Computed values

Within HSE06, Rb2MgBr2Cl2 (No. 139) (on the lattice of Cs2MgBr2Cl2) is found to have an average nearest-neighbor distance of 2.882 Å and a mean bond length between the Rb site and its 9 nearest neighbours of 3.629 Å. TiCo6Pt5 (No. 65) (on the lattice of TiCo6Al5) was studied in r2SCAN (remark: doubtful), where its average nearest-neighbor distance equals 2.431 Å and its mean bond length between the Pt site and its 8 nearest neighbours equals 2.473 Å. Ba2CdAs2 (No. 72) (on the lattice of Ba2MgAs2) was studied in HSE06, where its average nearest-neighbor distance equals 2.977 Å and its mean bond length between the Cd site and its 4 nearest neighbours equals 2.746 Å. Within r²SCAN+D3(BJ), Mo3SSe5 (No. 8) (+1.5% biaxial strain in the (001) plane, other dimensions held) is found to have an average nearest-neighbor distance of 2.486 Å, a minimum first-shell coordination distance d_min of Mo of 2.396 Å and a distance from molybdenum to the furthest atom in its first coordination sphere of 2.541 Å.